Calculated properties

formula & space group & case & functional & remark & result \\
\hline
β-Si3N4 & P63/m & As on N's site, 6h N site, charge -2, As relaxed off the site, no free-carrier scattering, 1e20 defects/cm³, 300 K, relaxation-time approximation & r2SCAN + T-matrix and Boltzmann transport & this method missed its lab check on dopants that give free carriers; the defect's scattering is probably a little low; may not be converged in the phonon mesh; this method makes the pure crystal's conductivity far too high & phonon frequency at 50% cumulative lattice thermal conductivity 2.5 THz; MFP below which phonons contribute 50% of the lattice thermal conductivity 400 nm \\
hexagonal VSi₂ & P6₂22, #180 & free-standing 0.95 nm diameter [0001] nanowire, V₁₂Si₂₄ per period, 36 atoms in total & DFT (r2SCAN) & magnetic here, unlike the bulk, perhaps spuriously & maximum atomic magnetic moment 2.23 μB; algebraically smallest magnetic moment on any atom (largest moment defined as positive) -1.72 μB; sum of local magnetic moments per 36-atom cell 2.29 μB \\
gas-phase ligand-exchange reaction IrCl(CO)₃ + Al(C₂H₅)₃ → Ir(C₂H₅)(CO)₃ + Al(C₂H₅)₂Cl & - & - & ωB97M-V//ωB97X-D3(BJ) & not checked against measurements & enthalpy change of the reaction at 298 K -57.8 kJ mol⁻¹; reaction Gibbs energy ΔrG at 100 °C and 1 bar -62.2 kJ mol⁻¹; reaction Gibbs energy ΔrG at 200 °C and 1 bar -63.5 kJ mol⁻¹; reaction Gibbs energy ΔrG at 300 °C and 1 bar -64.8 kJ mol⁻¹; reaction Gibbs energy ΔrG at 400 °C and 1 bar -66.0 kJ mol⁻¹ \\
nitrided SiO2 on 4H-SiC(11-20) & - & C atom (bonded to 1 C at 1.67 Å and 3 Si at 1.93 to 1.94 Å; bonded to the added C; 5.1 Å into the 4H-SiC from the interface) at C on Si's site (charge 0; 3.7 Å into the 4H-SiC from the interface) in a stack & PBEsol ΔSCF on HSE06 geometries & atoms' shifts narrowly missed their lab check; one small model of the interface & ΔBE (C 1s, same atom, with defect minus without) 0.62 eV; C 1s binding-energy shift excluding final-state screening, vs. the same atom with no defect 0.73 eV; core-hole screening contribution to the C 1s shift with respect to the same atom in the absence of the defect -0.11 eV \\
polar o-phase (Pca21) Hf₀.₅Zr₀.₅O₂ (001) film with 6 layers of metal ions and vacuum on both sides & - & P ∥ c, Hf/Zr layer-ordered, 1×2 supercell, passivated by 2 OH⁻ on the +P face and 2 H⁺ on the −P face, 2 Ga_Hf + 1 V_O per 53 Å², dopants in the top cation layer of the −P face & r2SCAN+rVV10 & not checked against measurements; includes a lasting rearrangement of the host & Ga incorporation energy per Ga (β-Ga₂O₃ in, monoclinic HfO₂ out) -0.121 eV per Ga \\
monoclinic HfO2 & P21/c & Nb on Hf's site next to Sc on Hf's site, charge 0 & DFT (r2SCAN) & such values missed their lab check, which had only other elements & initial-state Hf 4f core-level binding energy shift relative to the pristine crystal for an atom 3.1 Å from the defect center 0.09 eV \\
reaction Ru(MeCp)2* → Ru(cyclo[C(CH2)CHCHCHCH])(MeCp)* + H* on Ru(0001) precovered with 7.5 NH per nm² & - & A = 1.59 nm² & optB88-vdW//rev-vdW-DF2 & the same calculation in rev-vdW-DF2 missed its lab check on clean surfaces' barriers; the layer has a lower arrangement that the search missed; it binds differently on the clean surface & TS energy shift, covered minus clean surface, gas-referenced 0.86 eV \\
amorphous indium gallium zinc oxide with an atomic ratio of In:Ga:Zn = 2:1:2 & - & Ga atom (bonded to 4 O; 3.42 Å from the defect) at an O vacancy (charge +2; the missing O was bonded to 2 In and 1 Zn; nearest metals In at 2.3 Å, Zn at 2.6 Å, Zn at 2.8 Å, In at 2.9 Å and Zn at 3.2 Å) & HSE06 on r2SCAN geometries & such values missed their lab check; a learned potential made the glass & ⁷¹Ga QCC (C_Q) 19.2 MHz \\
amorphous SiO₂ with 4.1 OH groups per square nanometer & - & reaction O-H* + O-Mn(EtCp)* → (O)2Mn* + EtCpH (later ligand exchange; following O-H* + Mn(EtCp)2 → O-Mn(EtCp)* + EtCpH; the grafted Mn is bonded to one O and one OH of the surface), surface supercell of 1.45 nm² & transition-state theory on HSE06-D3(BJ)//r2SCAN+rVV10 & r2SCAN+rVV10 missed its lab check on barriers; one patch of a glass that a learned potential made; the products lie above the transition state; the reference surface isn't in its lowest form & log10 of the rate constant in s⁻¹ from the start of the path at 100 °C 8.0; log10 of the rate constant in s⁻¹ from the start of the path at 200 °C 8.9; log10 of the rate constant in s⁻¹ from the start of the path at 300 °C 9.4; log10 of the rate constant in s⁻¹ from the start of the path at 400 °C 9.8 \\
bare Al(111) & - & ordered monolayer of the phosphonic acid C4H11O3P (R-PO(OH)2 → RPO3H* + ½ H2, R = butyl), 4.15 molecules per nm², 2 per cell & r2SCAN+rVV10 on rev-vdW-DF2 geometries & not checked against measurements; a thicker slab binds a little more weakly & reaction energy per molecule relative to the uncoated surface and gas-phase molecules (negative = favorable) -2.77 eV \\
a single Al adatom on Pt(111) under 3% of biaxial tension & - & - & DFT (PBEsol) & the same calculation in r2SCAN+rVV10 missed its lab check on metal adatoms & Eb of the adatom relative to the free atom (negative = bound) -5.392 eV \\
cubic RuTi & Pm3̄m, #221 & vacancy-mediated Re diffusion, at a Ru lattice site with a paired Ru vacancy, rich limits bounded by the pure elements or by spontaneously forming vacancies, no competing compounds included & RPBE on r2SCAN geometries & the same calculation in r2SCAN missed its lab check; diffusion in real samples may be far faster & Q with thermal equilibrium vacancies (Ru-rich limit) 6.80 eV; Q with thermal equilibrium vacancies (Ti-rich limit) 5.32 eV \\
layered hexagonal (held flat) Al0.75Sc0.25N with Zr on 6.25% of the cation sites and compensating vacancies on 2.08% of the cation sites & - & clamped to the wurtzite phase's (0001) plane at -2% biaxial strain, one quasi-random Al32Sc12Zr3N48 cell & HSE06 on r2SCAN+rVV10 geometries & not checked against measurements & energy of the highest occupied state measured from the wurtzite film's, with the anions as the common reference 0.54 eV; energy of the lowest unoccupied state measured from the wurtzite film's, with the anions as the common reference -0.25 eV \\
CH3 adsorbed on Al-terminated Al3Ta(110) precovered with 3.6 N(CH3)2 per nm² & - & 1.4 nm² cell & optB88-vdW//rev-vdW-DF2 & the same calculation in rev-vdW-DF2 missed its lab check on clean surfaces & chemisorption or physisorption energy (negative if bound) -2.05 eV; adsorption energy relative to that on the clean surface (positive = destabilized) 0.09 eV \\
layered hexagonal (held flat) ZnO with Li on 4.17% of the cation sites and Al on 4.17% of the cation sites & - & stress-free, one quasi-random Zn44Li2Al2O48 cell & DFT (PBEsol) & not checked against measurements & cell length a 3.399 Å; unit-cell parameter c 4.460 Å \\
SiHCl3 adsorbed on Si-terminated tetragonal MoSi2(112) precovered with 8.1 CO per nm² & - & 1.24 nm² cell & rev-vdW-DF2 & this method missed its lab check on clean surfaces; the surface itself rearranges; the layer rearranges into a lower form than its reference; an adsorbed state may be short-lived; the layer has a lower arrangement that the search missed; may include a further rebuilding of the surface & chemisorption or physisorption energy (negative if bound) -0.41 eV; adsorption energy relative to that on the clean surface (positive = destabilized) -0.01 eV \\
the gas-phase dissociation Ru(acac)2(cod)⁺ → Ru(acac)(cod) + acac⁺ (rearranged) & - & acac: acetylacetonato, cod: 1,5-cyclooctadiene & ωB97M-V//ωB97X-D3(BJ) & not checked against measurements & dissociation energy at 0 K 4.85 eV \\
AlN & - & Ta replacing Al (Ta(Al)), charge +1, spin 1/2, about Cs symmetry, nucleus: N with 3 Al at 1.89 to 1.90 Å and 1 Ta at 2.03 Å, 2.03 Å from the atom with the most spin & DD-PBE0 on HSE06 geometries & - & a_iso(¹⁴N) -1.38 MHz; dipolar hyperfine coupling T of ¹⁴N (A∥ = A_iso + 2T) 2.74 MHz; e²Qq/h (¹⁴N) 0.55 MHz; Voronoi atomic spin population ρ 0.062 electrons \\
HfSiO4 & I41/amd & Cu on Hf's site, charge -2, spin 1/2, about C2v symmetry, nucleus: Cu with 4 O at 2.06 to 2.11 Å, part of the defect and with the most spin & hybrid DFT (HSE06) & - & Voronoi atomic spin population ρ 0.848 electrons; s-projected spin magnetization within the atom's PAW sphere 0.009 electrons; d-orbital spin population in the atom's PAW sphere 0.845 electrons \\
interstitial Pb atom in amorphous hydrogenated silicon nitride, a-SiN:H, containing 20 at.% H & - & total cell charge +2, mean over cells of the lowest-energy site & DFT (r2SCAN) & the glass is a bond-switching model; the guest binds to a flaw of the glass in some cells & Bader charge on the Pb atom 1.31 e; total spin moment of the cell 0.0 μB \\
reaction Pt(CH2CHCH2)2* → Pt(CH2CHCH2)* + CH2CHCH2* on Si-terminated PtSi(011) (axes b < a < c) precovered with 15.8 Si per nm² & - & A = 1.58 nm² & harmonic transition-state theory on r2SCAN+rVV10//rev-vdW-DF2 & the same calculation in rev-vdW-DF2 missed its lab check on clean surfaces' barriers; the surface itself rearranges; the barrier may be far too high, as the path may not begin at the reactant's lowest pose; the search may have missed a lower arrangement of the layer; may be too fast, as any rise to the separated fragments isn't counted & log10 of the forward rate coefficient in s⁻¹ at 200 °C 2.7; log10 of the forward rate coefficient in s⁻¹ at 300 °C 4.4; log10 of the forward rate coefficient in s⁻¹ at 400 °C 5.5 \\
amorphous-phase La₂Si₂O₇ & - & reaction Si-O + CH3OH → Si-OCH3 + H-O of one molecule with one Si-O bond, at one 1.62 Å bond between the attacked Si (bonded to 4 O) and the leaving O (bonded to 1 Si and 2 La, at 85° and 125° to the bond), selected for its low transition state & rev-vdW-DF2 on r2SCAN+rVV10 geometries & barely checked against measurements; a learned potential made the glass; other bonds change too; probably about 0.2 eV too low, to judge by coupled cluster on molecules; the search is unsure in glasses with a metal & E(TS) − E(free molecule) − E(empty glass) 0.08 eV \\
zinc-blende GaAs & F-43m & W on Ga's site, net spin 2 μB at charge +1 and 1 μB at charge 0 & hybrid DFT (HSE06) & the spin is unsure; such energies were too low in their lab check & Eem for electron capture at q = +1 (vertical, if radiative) 0.36 eV; vertical optical ionization energy, electron to the conduction band, initial charge state 0 0.50 eV; photon energy of vertical emission on hole capture at charge 0, if radiative 0.85 eV; Franck-Condon photoionization energy for hole release from charge +1 0.99 eV \\
4H-SiC & - & Ga-Be pair (Ga(Si)–Be(Si)), 4H polytype, charge 0, spin 1/2, on the hexagonal site of Si and the hexagonal site of Si, about C1 symmetry, nucleus: C with 3 Si at 1.85 to 1.87 Å and 1 Be at 1.89 Å, with the most spin & hybrid DFT (HSE06) & not fully relaxed; probably depends on the cell's size & ¹³C isotropic hyperfine parameter a_iso 17.7 MHz; dipolar ¹³C hyperfine coupling constant T (A∥ = a_iso + 2T) 17.3 MHz; Voronoi atomic spin population ρ 0.169 electrons; s-projected spin magnetization within the atom's PAW sphere 0.006 electrons; net p-electron spin within the atom's projector augmented-wave sphere 0.098 electrons \\
reaction SiCl4* → SiCl3* + Cl* on Si-terminated IrSi(011) (axes b < a < c) precovered with 2.5 CH2CHCH2 per nm² & - & A = 1.57 nm² & harmonic transition-state theory on RPBE//rev-vdW-DF2 & the barrier may be too high, as the path starts above the reactants' lowest state; may be too fast, as any rise to the separated fragments isn't counted & log10 of the reactive sticking coefficient at 300 °C, neglecting site blocking by the layer -22.1 \\
O vacancy with added H near the amorphous ZrO₂/amorphous Al₂O₃ interface & - & depth in a-Al₂O₃ = 5.2 Å, relative to interface 1 & DFT (r2SCAN) & one site in one model; a nearby site is lower; a lower state of another sort isn't counted; a lower structure may be missing; the passivant doesn't stay bonded at the defect; includes a wider rearrangement of the stack; its depth differs with its charge; not checked against measurements & hydrogen binding energy with respect to interstitial H 4.7 Å into amorphous Al₂O₃ (positive = bound), Fermi level at the valence-band maximum of amorphous ZrO₂ 1.44 eV \\
cubic RhAl & Pm3̄m, #221 & vacancy-mediated In diffusion, at a Rh lattice site with a paired Rh vacancy, rich limits bounded by the pure elements or by spontaneously forming vacancies, no competing compounds included & PBEsol on r2SCAN geometries & the same calculation in r2SCAN missed its lab check; may not be converged with the cell's size; an upper bound; diffusion in real samples may be far faster & Q with thermal equilibrium vacancies (Rh-rich limit) 5.08 eV; Q with thermal equilibrium vacancies (Al-rich limit) 3.15 eV \\
ABC-type thermal Ir ALD on Ir(111) (A = Ir(hfac)(CO)₂, B = O₂, C = CH₃OH) & - & doses: 10 Pa for 2 s then 100 Pa for 10 s then 100 Pa for 10 s, with 5 s purges, hfac: hexafluoroacetylacetonate & a mean-field microkinetic model on r2SCAN+rVV10//rev-vdW-DF2 (worse than guessing on published processes) & this model missed its lab check; the model has no sink for the precursor's carbon, so any that stays limits growth; no growth of Ir, with solid C favoured; that may be false, as this functional puts deposition too far uphill & net GPC (Ir, 100 °C) 0.00 atoms/nm² \\
amorphous In-Ga-O with In:Ga = 2:1 & - & O atom (neighbours Ga at 1.82 Å (which has 4 O), In at 2.04 Å (5 O), In at 2.19 Å (6 O)), quenched, defect-free, sample ID 4 & LAK ΔSCF on r2SCAN geometries & not checked against measurements; a learned potential made the glass & O 1s chemical shift in binding energy, referenced to the average of all O sites in the defect-free film -0.37 eV \\
MgO & - & Li replacing Mg (Li(Mg)), charge 0, spin 1/2, about C4v symmetry, nucleus: O with 5 Mg at 2.06 to 2.09 Å and 1 Li at 2.15 Å, 3.0 Å from the atom with the most spin, mean of 4 alike & hybrid DFT (HSE06) & HSE06, which gave the structure, may spread the hole too far & principal component of A(¹⁷O) with the smallest absolute value 3.80 MHz; ¹⁷O principal hyperfine coupling constant (middle by magnitude) 3.82 MHz; ¹⁷O principal hyperfine coupling constant (largest in magnitude) -17.2 MHz; core correction A1c to the ¹⁷O Fermi-contact hyperfine coupling 5.78 MHz \\
alpha-AlF₃ (011̄2), 6-fold coordinated site & - & reaction Al* + 3 F* + 2 Zn(C2H5)2(g) → Al vacancy + AlF(C2H5)2(g) + 2 ZnF(C2H5)(g) at a top Al atom (originally bonded to 6 F), cell area 1.92 nm² & HSE06-D3(BJ)//r2SCAN+rVV10 & r2SCAN+rVV10 missed its lab check on which materials etch & overall reaction energy, normalized per atom removed 6.61 eV \\
bare In0.5Ga0.5As(110) & - & Cl atom (bonded to Hf; one of 2 alike) of intact adsorbed HfCl4, coverage 0.69 per nm² & HSE06 ΔSCF on r2SCAN+rVV10 geometries & not checked against measurements; the alloy is an ordered stand-in & Cl 2p3/2 BE shift (reference: Cl attached to Hf in HfCl₄ vapor) -2.54 eV \\